First-principles data

Calculations on an O atom (bonded to 2 Ga and 2 Zn at 1.89 to 2.28 Å) (the higher in coupling of 2 such) in amorphous ternary oxide containing gallium and zinc in a mole ratio of 1 to 1 (pristine, quenched model 4) with r2SCAN with semicore states (remark: such values missed their lab check; a learned potential made the glass) yield a ¹⁷O quadrupole coupling constant (C_Q) of 4.08 MHz.

Calculations on a Zr atom (bonded to H, 3 N and C, and to 2 Ru of the surface) of intact adsorbed ZrCp(NMe2)3 on bare Ru(0001) (coverage 0.99 per nm²) with r2SCAN+rVV10 (remark: partly dissociated, with a bond stretched by over 18%) yield a bonded Zr–H distance of 2.06 Å, a Zr-N bond length (min) of 2.12 Å, a longest Zr–N bond of 2.14 Å, a bonded Zr–C distance of 2.43 Å, a shortest Zr(adsorbate)–Ru(surface) bond length of 2.74 Å and a distance from Zr to the farthest surface Ru atom bonded to it of 2.86 Å.